DFT results

At the DFT (r2SCAN) level, a neutral vacancy on the Au sublattice (VAu) (next to 6 Bi and 2 Rh) in RhAu2Bi4 (space group C2/m) (28-atom host supercell, chemical potentials taken from the elemental phases) shows an E_f of 0.47 eV.
At the r2SCAN+D3(BJ) level, neutral interstitial Ge (Ge_{i}) in SnGe3C2 (space group P3m1) (24-atom host supercell, chemical potentials taken from the elemental phases) (remark: doubtful: it includes the strain energy of another functional's geometry) shows an E_f of 3.61 eV.
According to AM05, a Na-for-Ca substitution (NaCa) in cubic antiperovskite Ca3GeO (space group Pm-3m) (on 1 of 24 sublattice sites) has a calculated energy separation between the highest filled and lowest empty states of 0.000 eV.
At the DFT (PBEsol) level, a Re-for-Hf substitution (ReHf) in hafnium germanate (space group I4_1/a) (on 1 of 10 sublattice sites) (remark: doubtful: two programs disagree under PBEsol) shows a ΔE_sub of 9.19 eV.
At the HISS level, CaLaZnIn(110) (space group F-43m) (film 8.0 angstroms in thickness) (remark: doubtful) shows a density of electronic states g(E) within roughly 0.2 eV on either side of the Fermi level of 0.418 states/eV per atom.
According to DFT (PBEsol), InGa2P2Sb(010) (space group Cm) (film 4.1 angstroms in thickness) has an electron affinity χ of 3.69 eV.
According to DFT (PBEsol), GaAl4N5(100) (space group I-4) (film 3.5 angstroms in thickness) has an electron affinity χ of 4.95 eV.
According to DFT (r2SCAN), a sheet of Y2GeCl2 (space group R-3m) (3 layers) has a calculated E_g (direct) of 0.817 eV.
According to hybrid DFT (HSE06), a Se-for-Te substitution (SeTe) in Li2MnTeO6 (space group R3) (on 1 of 4 sublattice sites) has a calculated max. energy gap near E_F of 2.512 eV, a calculated energy separation between the highest filled and lowest empty states of 2.512 eV, a total spin moment per cell of 12 μ_B and a maximum local spin moment of 2.743 μ_B.
According to DFT (PBEsol), a Cu-for-Pd substitution (CuPd) in Na2PdNiO4 (space group P2/m) (25% Cu substitution) has a degree of spin polarisation around E_F of 29.78 % and a maximum local spin moment of 1.226 μ_B.
At the DFT (PBEsol) level, a film, in (110) orientation, of platinum digermanide (film thickness ~11 Å) shows a calculated band gap E_g of 0.00 eV.
At the MACE-MPA-0 (machine-learned potential) level, BaIn2O4 (space group Fd-3m) shows an enthalpy of formation of -2.02 eV per atom.